Within r²SCAN, Al₂Cu₅Sc (P4/mmm) is found to have a volume-specific absorption cross-section σ_abs/V of a small sphere in H₂O (400–700 nm) of 18 μm²/μm³ and a volume-specific absorption cross-section σ_abs/V of a small sphere in H₂O (700–1350 nm) of 4.5 μm²/μm³.